Computed values

Formula, Space group, Case, Theory, Remark, Magnetization M [Bohr magnetons per atom], measured
orthorhombic NiSbO2, C222_1, -, LDA, -, 0.3, -
orthorhombic Zn2Fe2OTe3, C222, -, optB86b-vdW, -, 0.0, -
rhombohedral CrRbF6, R-3, -3.6% biaxial strain parallel to (0001), mBJ, -, 0.1, -
monoclinic Fe2Ag2SeTe3, C2, -, mBEEF, not the ground state, 1.0, -
CrCoPd2, P4/mmm, -, MS-PBEl, -, 1.3, -
ZrTaFeAl3, R3m, -, HSE06, -, 0.5, -
Co3Cu, I4/mmm, -, r2SCAN+rVV10, -, 1.4, -
CrNiF6, R-3, -, LDA, -, 0.0, -
monoclinic TlMoOCl4, C2, +1.5% biaxial strain parallel to (100), optB86b-vdW+U, -, 0.1, -
rhombohedral InRh2Fe, R-3m, -, LDA, not the ground state, 0.0, -
tetragonal CrCo2S4, P-42m, -, PBEsol+SOC, -, 0.3, -
CoAu2CuSn2, Immm, +1.5% uniaxial strain along [100], HSE06, not the ground state, 0.3, -
orthorhombic CuTi, Pmma, -, HSE06, doubtful: it relaxed to a cell whose proportions differ from the given one's by over 8%, 0.6, -
cubic CuMoFr2I6, Fm-3m, under 0.5 GPa pressure, PBEsol+SOC, not the ground state, 0.3, -
D03 Fe3Si, -, -1.2% uniaxial deformation along [110], r2SCAN+rVV10, -, 1.6, "unstrained Fe3Si (D0_3, Fm-3m): saturation moment per atom = 1.27 μB (6.5 K, bulk, prepared at 800 C)"
monoclinic Ni2FeTe4, C2/m, "under biaxial strain of +3% in the (001) plane, other dimensions fixed", r2SCAN+rVV10, -, 0.3, -